Computed values

## CaHOAt (space group C2/m)
AM05 results
conduction-band effective mass: 0.25 mₑ

## MoRu3Al2 (space group Cmmm)
DFT-LDA results
electronic density of states near the Fermi level (within about 0.2 eV): 0.368 states/eV per atom

## magnesium germanium arsenide (space group I-42d), under 3 GPa
PET-OMat-S+D3(BJ) (machine-learned potential) results
softest optical mode frequency at q = 0 (negative if unstable): 49.84 cm^-1

## In3GaP4 (space group Pm)
r2SCAN meta-GGA results
ΔEf: -0.4 eV per atom

## kesterite Ag2ZnGeS4 (space group I-4), on the lattice of Ag2ZnSiS4
DD-r2SCANH results
calculated minimum direct band gap: 2.547 eV
observed: unstrained Ag2ZnGeS4 (tetragonal, I-42m): band gap = 2.5 eV

## AgCd2AlTe4 (space group I-42m), (001)-plane biaxial strain: +3%
r2SCAN+D3(BJ)-ATM results
strain energy per atom: 7.051 meV/atom
mean in-plane stress σ∥ (positive = tensile): 1.128 GPa

## 1T-SnSe2 (space group P-3m1), +2.25% shear strain between [11-20] and [0001]
rVV10 results
remark: doubtful: it relaxed to a cell whose proportions differ from the given one's by over 8%; without LO-TO splitting
highest phonon wavenumber at q = 0 (without LO–TO splitting): 221 cm^-1

## Ga3AlAsSb3 (space group Pmm2)
DFT (PBEsol) results
average volume per atom: 27 Å³ per atom

## MgCuAl (space group Cmcm)
optB88-vdW results
remark: doubtful: it includes the strain energy of another functional's geometry
ΔEf: -0.1 eV per atom

## Cd2Zn3Te5 (space group I-4m2)
DFT (PBEsol) results
average volume per atom: 30 Å³ per atom

## InGa2PSb2 (space group P3m1)
r2SCAN meta-GGA results
remark: without LO-TO splitting
highest phonon wavenumber at q = 0 (without LO–TO splitting): 337 cm^-1

## BaAgSi2P3 (space group P21/m)
TASK results
conduction-band effective mass: 0.46 mₑ

## CoNiAgIr (space group Pmm2)
r2SCAN meta-GGA results
theoretical density: 12.66 g/cm³
average nearest-neighbor distance: 2.549 Å
a-axis lattice constant: 2.709 Å
b lattice parameter: 4.216 Å
lattice parameter c: 4.796 Å
average distance from the Ir site to its 12 nearest neighbors: 2.656 Å

## ZrTi2AgN (space group P4/mmm), +2% axial strain in the [110] direction
r2SCAN+D3(BJ)+SOC results
electronic density of states near the Fermi level (within about 0.2 eV): 0.787 states/eV per atom
strain energy per atom: 4.342 meV/atom
uniaxial normal stress (compression negative): 4.703 GPa

## MgCdHg3S5 (space group R3m), (10-10)-plane biaxial strain: -3%
r2SCAN+SOC results
calculated minimum direct band gap: 0.433 eV

## LaSeAt (space group R-3m)
HSE06+D3(BJ) results
average volume per atom: 37 Å³ per atom

## AlBiS2 (space group P2/c)
r2SCAN meta-GGA results
average volume per atom: 22 Å³ per atom

## In3Al2PSb4 (space group R3m)
optB88-vdW results
average volume per atom: 32 Å³ per atom

## CsRbLi2Se2 (space group P4mm), on the lattice of CsKLi2Se2
HSE06 hybrid DFT results
calculated Eg: 3.4 eV

## hcp iron (space group P63/mmc), (11-20)-plane biaxial strain: -0.75%
HSE06 hybrid DFT results
softest optical mode frequency at q = 0 (negative if unstable): 258.2 cm^-1

## pyrophyllite dehydroxylate (Al2Si4O11)
evGW0@r2SCAN results
calculated Eg: 7.8 eV

## MgZnCdSnSe4 (space group I-4)
DFT-LDA results
remark: without LO-TO splitting
highest phonon wavenumber at q = 0 (without LO–TO splitting): 274 cm^-1

## RuP4 (space group C2221)
OFR2 results
ΔEf: -0.5 eV per atom

## Ir2In2B (space group C2/m)
HSE06 hybrid DFT results
calculated Eg: 0.0 eV